Within r²SCAN, a substitutional Au dopant complexed with the O interstitial in Si (total magnetic moment 0 μB for q = +1 and 1 μB for q = 0) (remark: such values missed their lab check) is found to have an emission width at 0 K (electron capture at charge +1) of 0.09 eV.
The Ni interstitial in monoclinic HfO2 (total magnetic moment 0 μB for q = +2 and 1 μB for q = +1) was studied in r²SCAN (remark: the host also self-traps holes; such values missed their lab check), where its emission width at 0 K (hole capture at charge +1) equals 0.56 eV.
A Bi-for-La substitution in hexagonal La2O3 (net magnetization 0 μB (q = 0), 1 μB (q = -1), metastable geometry for q = 0) was studied in r²SCAN (remark: one charge is never the lowest (negative U); the host also self-traps holes; such values missed their lab check), where its emission width at 0 K (hole capture at charge -1) equals 0.44 eV.
C on O's site in HfZrO4 (Pc) (on the O site with 2 Hf + 2 Zr neighbours at a mean 2.19 Å, and after taking an electron on the O site with 2 Hf + 2 Zr neighbours at a mean 2.19 Å, net spin 0 μB at charge +4 and 1 μB at charge +3, in a metastable form at charge +3) was studied in HISS (remark: it has rearranged away from the named sites; the host also self-traps holes; such values missed their lab check), where its emission width at 0 K (hole capture at charge +3) equals 0.50 eV.
Within HISS, a C-for-B substitution in cubic B1 N1 (F-43m, cubic) (total magnetic moment 1 μB for q = 0 and 0 μB for q = -1) (remark: one charge is never the lowest (negative U); such values missed their lab check) is found to have an emission width at 0 K (hole capture at charge -1) of 0.87 eV.
Within r²SCAN, a F-for-O substitution in wurtzite BeO (net magnetization 1 μB (q = -2), 0 μB (q = -3), metastable geometry for q = -3) (remark: one charge is never the lowest (negative U); such values missed their lab check) is found to have an emission width at 0 K (hole capture at charge -3) of 0.70 eV.
A Sn-for-Zr substitution in monoclinic ZrO2 (total magnetic moment 1 μB for q = -1 and 0 μB for q = -2) was studied in r²SCAN (remark: one charge is never the lowest (negative U); the host also self-traps holes; such values missed their lab check), where its emission width at 0 K (hole capture at charge -2) equals 0.55 eV.
Within DD-r²SCAN, a F-for-O substitution complexed with a Ga vacancy in monoclinic Ga2O3 (with the Ga site 4-coordinated by O (⟨d⟩ = 1.84 Å) and the O site 3-coordinated by Ga (⟨d⟩ = 1.91 Å), net spin moment 1 μ_B at q = -1, 0 μ_B at q = -2, q = -2 metastable) (remark: the host also self-traps holes; such values missed their lab check) is found to have an emission width at 0 K (hole capture at charge -2) of 0.58 eV.
A Ni-for-Ti substitution in anatase (TiO2) (total magnetic moment 1 μB for q = -1 and 2 μB for q = -2) was studied in HISS (remark: a lower electronic state was found; such values missed their lab check), where its emission width at 0 K (electron capture at charge -1) equals 0.67 eV.
Within r²SCAN, a substitutional Pd dopant in cubic C (Fd-3m, cubic) (total magnetic moment 1 μB for q = +1 and 2 μB for q = 0) (remark: the spin is unsure; such values missed their lab check) is found to have an emission width at 0 K (hole capture at charge 0) of 0.17 eV.
Within DD-r²SCAN, Al on Si's site next to a vacancy of C in 4H-SiC (P63mc) (on the hexagonal site of C and the quasi-cubic site of Si, net spin 1 μB at charge 0 and 0 μB at charge -1) (remark: the spin is unsure; a lower electronic state was found; such values missed their lab check) is found to have an emission width at 0 K (hole capture at charge -1) of 0.42 eV.
Mg on Si's site next to Ti on Si's site in β-Si3N4 (P63/m) (net spin 0 μB at charge -2 and 1 μB at charge -3) was studied in HSE06 (remark: the pair isn't bound at some charges; such values missed their lab check), where its emission width at 0 K (hole capture at charge -3) equals 0.58 eV.
Within r²SCAN, an Au-for-Si substitution in zincblende SiGe (alloy with ordered site occupancy, spin-only moment 0 μ_B at charge state -1, 1 μ_B at charge state -2) (remark: the spin is unsure; the same atoms are lower as another defect; one charge would lose its carrier to a band; such values missed their lab check) is found to have an emission width at 0 K (hole capture at charge -2) of 0.07 eV.
Within HISS, a vanadium-for-Mg substitution in Mg1 O1 (total magnetic moment 2 μB for q = +1 and 3 μB for q = 0) (remark: such values missed their lab check) is found to have an emission width at 0 K (electron capture at charge +1) of 0.80 eV and an emission width at 0 K (hole capture at charge 0) of 0.78 eV.
Within DD-r²SCAN, an Ir-for-In substitution in bixbyite In2O3 (Ia-3, cubic) (In site with O coordination number 6 and average bond distance 2.18 Å, supercell moment 2 μB for charge +2, 1 μB for charge +1) (remark: the host also self-traps holes; such values missed their lab check) is found to have an emission width at 0 K (hole capture at charge +1) of 0.41 eV.
Within HISS, Mg on Al's site next to a vacancy of Al in wurtzite AlN (P63mc) (net spin 2 μB at charge -2 and 1 μB at charge -3) (remark: the pair isn't bound at some charges; such values missed their lab check) is found to have an emission width at 0 K (electron capture at charge -2) of 0.60 eV and an emission width at 0 K (hole capture at charge -3) of 0.58 eV.
Within HSE06, the Fe interstitial in Ga1 N1 (total magnetic moment 4 μB for q = +2 and 3 μB for q = +1) (remark: such values missed their lab check) is found to have an emission width at 0 K (electron capture at charge +2) of 0.42 eV and an emission width at 0 K (hole capture at charge +1) of 0.38 eV.
Within HSE06, a Mo-for-Ge substitution in rutile GeO2 (P42/mnm, tetragonal) (total magnetic moment 1 μB for q = +1 and 2 μB for q = 0) (remark: such values missed their lab check) is found to have an emission width at 0 K (hole capture at charge 0) of 0.62 eV.
Cu on Al's site in rhombohedral LaAlO3 (R-3c) (net spin 0 μB at charge +2 and 1 μB at charge +1) was studied in HISS (remark: the spin is unsure; a lower electronic state was found; such values missed their lab check), where its emission width at 0 K (electron capture at charge +2) equals 0.56 eV.
A P-for-Si substitution complexed with a Si vacancy in low quartz (SiO2) (net magnetization 1 μB (q = -2), 0 μB (q = -3), metastable geometry for q = -2) was studied in r²SCAN (remark: one charge is never the lowest (negative U); an unsure charge correction; less sure for a partly filled level; such values missed their lab check), where its emission width at 0 K (electron capture at charge -2) equals 0.57 eV and its emission width at 0 K (hole capture at charge -3) equals 0.53 eV.
The Mo interstitial in α-Al2O3 (total magnetic moment 2 μB for q = +4 and 3 μB for q = +3) was studied in HISS (remark: the same atoms are lower as another defect; an unsure charge correction; such values missed their lab check), where its emission width at 0 K (electron capture at charge +4) equals 0.80 eV.
A Cu-for-B substitution in c-BAs (total magnetic moment 2 μB for q = 0 and 1 μB for q = -1) was studied in HISS (remark: the spin is unsure; such values missed their lab check), where its emission width at 0 K (electron capture at charge 0) equals 0.08 eV and its emission width at 0 K (hole capture at charge -1) equals 0.09 eV.
Within HSE06, Sn on Zn's site next to interstitial H in wurtzite ZnO (P63mc) (net spin 1 μB at charge +2 and 0 μB at charge +1) (remark: one charge is never the lowest (negative U); the pair isn't bound at some charges; such values missed their lab check) is found to have an emission width at 0 K (electron capture at charge +2) of 0.41 eV.
Within HISS, the Ga self-interstitial in Ga1 P1 (net magnetization 1 μB (q = +2), 0 μB (q = +1), metastable geometry for q = +1) (remark: such values missed their lab check) is found to have an emission width at 0 K (electron capture at charge +2) of 0.16 eV and an emission width at 0 K (hole capture at charge +1) of 0.17 eV.
Within HSE06, a Cu-for-Ti substitution in antiferrodistortive SrTiO3 (total magnetic moment 2 μB for q = -1 and 1 μB for q = -2) (remark: depends on the cell's size; may include a distortion of the host itself; such values missed their lab check) is found to have an emission width at 0 K (electron capture at charge -1) of 0.52 eV.
Within HSE06, a Cu-for-Y substitution in bixbyite Y2O3 (Y sublattice position coordinated by 6 O atoms, mean separation 2.28 Å, total spin magnetization 1 μB (charge state +1), 2 μB (charge state 0), metastable state of the +1 defect) (remark: may be a broken-symmetry spin state; such values missed their lab check) is found to have an emission width at 0 K (electron capture at charge +1) of 0.57 eV.
A Co-for-Hf substitution in tetragonal Hf1 O4 Si1 (I41/amd, tetragonal) (total magnetic moment 3 μB for q = -2 and 2 μB for q = -3) was studied in HISS (remark: such values missed their lab check), where its emission width at 0 K (hole capture at charge -3) equals 0.55 eV.